(0001)-oriented α-Al2O3 with its surface hydroxylated to 15.3 bridging OH per nm², N atom (in a molecule with no bond to the surface; bonded to 2 C and Si; accepting an H bond from O; one of 3 alike) of intact adsorbed SiH(NMe2)3, adsorption density 0.73 nm⁻² by r²SCAN+rVV10 → N-C bond distance 1.46 angstrom, N-Si bond distance 1.74 angstrom, H···acceptor distance of the hydrogen bond accepted from O 2.11 angstrom, Δz above the uppermost heavy atom of the adsorbate-free surface 3.0 angstrom
amorphous ternary oxide containing indium and gallium in a mole ratio of 1 to 1, O atom (neighbours Ga at 1.91 Å (which has 5 O), In at 2.10 Å (5 O), In at 2.12 Å (6 O)), quenched sample no. 8, free of defects, convolved with a 1 eV broadening function, energies calibrated on the observed peak of ZnO by r²SCAN with half a core hole (remark: not checked against measurements; a learned potential made the glass) → O K-edge absorption intensity at the top of peak 1 of 4 (as a cross section) 1.04 Mb, cross section at the 2nd of 4 maxima in the O K-edge NEXAFS 0.82 Mb, O K-edge NEXAFS cross section at the 3rd of 4 maxima 0.80 Mb, peak absorption cross section σ_peak at the oxygen K edge (4th peak out of 4) 0.53 Mb
Ru2Al3 (space group I4/mmm, tetragonal), Ti diffusing by the vacancy mechanism, Ru-site substitutional–vacancy pair, vacancy also on the Ru site by RPBE on r²SCAN geometries (remark: not checked against measurements; a structure wasn't relaxed in its final electronic state) → solute–vacancy binding energy (positive = attractive) 0.01 eV
Zn_Ir substitutional defect in amorphous Ir45Ta55, mean across local environments, one per site by r²SCAN (remark: not checked against measurements; a learned potential made the glass; only 2 sites gave a value) → substitution energy relative to bulk Zn and bulk Ir 0.84 eV
aminated monoclinic HfO2(001), with 3.8 bridging NH2 and 3.8 bridging OH per nm², surface Hf atom (bonded to 5 O and N, and to O of the adsorbate; 1.3 Å below the adsorbate-free surface's top heavy atom) beside intact adsorbed H2O2, coverage 0.95 per nm² by HSE06 ΔSCF on r²SCAN+rVV10 geometries (remark: its lab check passed, but had no case like this; the surface is metastable, as it has a lower form; its calibration, in a metal, may not carry over; less sure for a transition metal in a compound) → E_B(Hf 4f7/2) (adsorbate-free surface E_vac = 0, calibrated to one experimental line) 20.61 eV
amorphous In-Ga oxide (In:Ga = 2:1), O atom (bonded to 3 In and 1 Ga; 3.23 Å from the defect) at an O vacancy holding one H (charge +1; as H on metal; the missing O was bonded to 2 In and 2 Ga; nearest metals Ga at 1.8 Å, In at 2.2 Å, Ga at 2.3 Å, In at 2.4 Å and Ga at 3.4 Å) by HSE06 on r²SCAN geometries (remark: such values missed their lab check; a learned potential made the glass; the structure isn't a minimum in HSE06) → oxygen-17 quadrupolar coupling C_Q -3.01 MHz
clean m-ZrO2(-111), reaction SiH3(NiPr2) → SiH3* + NiPr2* (dissociative adsorption), slab area 1.33 nm² per cell by rev-vdW-DF2//r²SCAN+rVV10 (remark: not checked against measurements) → E_ads before reaction (negative = bound) -1.06 eV, product energy relative to the isolated reactants -1.18 eV, ΔE from isolated reactants to the product in its lowest-energy configuration found -1.31 eV
clean Si0.5Ge0.5(001)-2×1, strained to the lattice of Si (−2.0%), reaction SiH3CH3(g) → SiH2CH3* + H* (dissociative adsorption; SiH2CH3 goes to the Ge atom and H to the Si atom) at the two atoms of one dimer (bare Si and bare Ge), 2.36 nm² cell by transition-state theory on rev-vdW-DF2//r²SCAN+rVV10 (remark: r2SCAN+rVV10 missed its lab check on barriers; one random arrangement of the alloy) → log10 of the rate constant in s⁻¹ from the adsorbed state at 800 °C 10.6, log10 of the rate constant in s⁻¹ from the adsorbed state at 1000 °C 11.0
fluorinated anatase TiO2 (101) slab with 10.3 F atoms per square nanometre, reaction TiI* + F* + HI(g) → TiI2* + HF(g) at a top Ti atom (originally bonded to 4 O and 2 F), 1.16 nm^2 surface supercell by RPBE//r²SCAN+rVV10 (remark: not checked against measurements; a state may be metastable) → ligand uptake energy (negative = exothermic) 1.03 eV
Ru(0001), with a quarter layer of O in hcp hollows (2×2), band of the skeletal bend at C bonded to three C, Pt and Ru (mixed with the rock of CH2 bonded to C and Ru; skeletal bend at CH bonded to two C and Pt; the 4th highest in wavenumber of 4 such; one mode per cell) at the reacting site after the step Pt(MeCp)Me3 → C9H15Pt* + H* (Pt(MeCp)Me3 dissociates at a C-H bond of the ring's methyl), supercell cross-section 1.0 nm² by r²SCAN+rVV10 (remark: the product may have lower forms) → fraction of the band's vibrational character from the assigned motion 28 %
wurtzite CdS, space group P6₃mc (No. 186), doped with In at 1.39% of the Cd sites (2.8×10^20 cm^-3), non-SOC calculation, ordered array of charge-neutral dopants, undoped r2SCAN+rVV10 cell parameters by TASK on r²SCAN geometries (remark: not checked against measurements) → carrier group velocity at the Fermi surface divided by that of the pristine host band, corrected for the array's zone folding 0.89, spectral weight retained by the unfolded band at E_F 75 %, In character of the band at the Fermi surface 12 %, pre-doping band weight on the replaced atom at E_F 0.7 %
bare Ta(110), ordered monolayer of the alkyne C10H18 (R-C≡CH → RCC* + ½ H2, R = octyl), 3.72 molecules per nm², 2 per cell by rev-vdW-DF2 (remark: this kind of calculation missed its lab check; such changes were mostly too negative) → coating-induced work function change -1.01 eV